Calculated properties

compound & space group & case & theory & result \\
\hline
Mo₂W₂ReS₉Te & #8 & - & LDA & DOS near EF (about ±0.4 eV) 0.375 states/eV per atom; highest spin moment of any atom 0.001 Bohr magnetons \\
Ti2Ir3Rh3 & P-6m2 & Mn substituting for Ti (site 2 of 2), 1 in 6 & r2SCAN+rVV10 & DOS near EF (about ±0.4 eV) 0.753 states/eV per atom; degree of spin polarisation around EF 2.66 %; net spin magnetic moment per cell 3.123 Bohr magnetons; highest spin moment of any atom 3.643 Bohr magnetons \\
barium gold silver silicide (Ba₂Au₄AgSi₃) & #21 & zinc replacing silicon (Zn_{Si}) (5-fold site), site fraction 1/9 & r²SCAN & DOS near EF (about ±0.4 eV) 0.355 states/eV per atom \\
yttrium palladium antimonide (YPd₂Sb) & #194 & neutral boron interstitial defect (Bᵢ), 32 atoms per supercell & PBEsol & DOS near EF (about ±0.4 eV) 0.525 states/eV per atom \\